Simulation summary

As dangling bond (backed by two Ga and one In) with Se in place of the As near the interface of Al2O3 on In0.5Ga0.5As(110), 0.6 Å inside In0.5Ga0.5As from interface 1, the top In0.5Ga0.5As (110) surface capped by Al2O3 | HSE06 hybrid DFT (remark: one site in one model; one charge is only metastable; this method missed its lab check) | Et − Ev (+1/0), In0.5Ga0.5As -0.15 eV